Sc2NbB6 in P6/mmm, +1.8% shear strain between [11-20] and [1-100] by DFT-r2SCAN => avg. NN distance r_NN 2.010 angstrom, shortest B–neighbor distance in the first coordination shell 1.771 angstrom, maximum first-shell B–neighbour separation r_max 1.846 angstrom
Ag2Al in Pmmn, No. 59 by HSEsol => mean density of states in a window of roughly ±0.2 eV centred on E_F 0.289 states/eV per atom
Pd3TaTeSe7 in Pm, No. 6, +1.2% uniaxial strain along [001] by rVV10 => V/N 23.0 Å3/atom
GaSe in F-43m, No. 216 by r2SCAN+D3(BJ) => mean density of states in a window of roughly ±0.2 eV centred on E_F 0.764 states/eV per atom, average v_F 4.148 10⁵ m/s, ΔE (vs. I4/mmm phase) 269.2 meV per atom
Y5PAs4 in Immm by DFT-HSE06 => mean density of states in a window of roughly ±0.2 eV centred on E_F 0.056 states/eV per atom
Ti2Mo2Ru in I4/mmm, No. 139 by DFT-PBEsol => mean density of states in a window of roughly ±0.2 eV centred on E_F 0.481 states/eV per atom, VRH shear modulus G 111.0 GPa, modulus of elasticity (Hill average) 285.4 GPa, stiffness matrix element C11 429.6 GPa, stiffness matrix element C12 114.2 GPa, stiffness matrix element C13 128.7 GPa
Si3Ge5 in P-43m, No. 215 by SCAN => computed direct band gap 0.699 eV
Y4N2STe2 in C2/m by SG4 => CBM effective mass 0.56 m₀
CdGeIn2O5 in P3m1 by r2SCAN+rVV10 => CBM effective mass 0.22 m₀
BaPb in P63/mmc, No. 194 by DFT-r2SCAN => V/N 45.8 Å3/atom
ZrNbGa in I4/mmm, No. 139 by DFT-r2SCAN => length of lattice vector a 3.855 angstrom, cell parameter along the c axis 15.23 angstrom, mass density 7.451 g cm⁻³, avg. NN distance r_NN 2.780 angstrom, shortest Nb–neighbor distance in the first coordination shell 2.726 angstrom, maximum first-shell Nb–neighbour separation r_max 2.811 angstrom
TaIr in Pnma by PET-OMat-S (machine-learned potential) => wavenumber of the lowest-lying optical phonon at the Brillouin zone centre (negative if imaginary) 86.20 cm⁻¹